PaOs2 (#227) / r²SCAN / atomic volume 17.9 A^3/atom
PbAl2Te4 (#56) / r²SCAN / atomic volume 34.3 A^3/atom
CaCuO2 (Cmcm) / HSE06 with spin-orbit coupling where it matters, averaged at 300 K (remark: without spin-orbit coupling) / average effective mass of holes with the HSE06 hybrid functional 1.04 m₀
GaSiAs (#19) / r2SCANh / total magnetic moment per atom 0.00 μB per atom
BePtO3 (R-3c), (10-11) surface / r²SCAN / γ_surf 1.94 J/m^2
Cs2Hf6O13 (#12) / r²SCAN / density ρ 7.66 g/cm³ / formation energy ΔEcp relative to the most competing phases 5 meV atom⁻¹ / energy of cohesion 7.12 eV/atom
BaLaNb2O3N3 (#7), (100) face / r²SCAN / γ_surf 1.06 J/m^2
MnFe2CoAl4 (#123), (104) face / r²SCAN / work function Φ 4.69 eV